Crystal & Space group & Case & Theory & Result \\
\hline
ferroelectric LiTaO3 & R3c & In on Ta's site & DD-RSH-CAM & distance from the In atom to its nearest neighbour, O (charge +2) 2.02 Å; displacement of the In atom from the lattice site (charge +2) 0.30 Å \\
anatase TiO2 & - & titanium-site indium (In_Ti) & DFT (r2SCAN) & distance from the In atom to its nearest neighbour, O (charge +2) 2.03 Å; displacement of the In atom from the lattice site (charge +2) 0.03 Å; distance from the In atom to its nearest neighbour, O (charge +1) 2.04 Å; displacement of the In atom from the lattice site (charge +1) 0.12 Å; distance from the In atom to its nearest neighbour, O (charge 0) 2.06 Å; displacement of the In atom from the lattice site (charge 0) 0.02 Å \\